DFT results

| formula | case | method | remark | unrelaxed trap level (+1 → 0, initial-state geometry) above the valence band top of amorphous Y2O3 [eV] | energy gained by relaxing the defect in charge state 0 from the geometry of charge state +1 [eV] | unrelaxed trap level (0 → +1, initial-state geometry) above the valence band top of amorphous Y2O3 [eV] | energy gained by relaxing the defect in charge state +1 from the geometry of charge state 0 [eV] | total mass-weighted displacement, +1/0 [amu^½ Å] |
|---|---|---|---|---|---|---|---|---|
| near-interfacial V_O in an amorphous Y2O3/SiO2 bilayer, both layers amorphous | at a depth of 3.7 Å in amorphous Y2O3 from interface 1, 3-fold coordinated by Y | hybrid DFT (HSE06) | one site in one model; this method missed its lab check | 4.83 | 0.88 | 3.01 | 0.93 | 5.0 |